- low-density amorphous InGaZnO₄ (5.24 g/cm³), In atom (neighbours O at 2.05, 2.07, 2.08, 2.10 and 2.30 Å; nearest metal In at 3.39 Å; 5.14 Å from the defect) at an O vacancy (charge +1; the missing O was bonded to 2 In and 1 Ga; nearest metals In at 1.9 Å, In at 2.0 Å, Ga at 2.1 Å, Ga at 2.9 Å and In at 3.5 Å): HSE06 on r2SCAN geometries (remark: not checked against measurements; a learned potential made the glass; this method's Ga and In couplings were 30 to 70% too small in two measured radicals; the isotropic part lacks core polarization; this form is never the stable one in HSE06) isotropic part of the ¹¹⁵In hyperfine tensor 68.0 MHz, principal value of A(¹¹⁵In) with the smallest magnitude 64.2 MHz, principal ¹¹⁵In hyperfine coupling constant of intermediate magnitude 64.5 MHz, ¹¹⁵In HFCC (largest-magnitude principal component) 75.2 MHz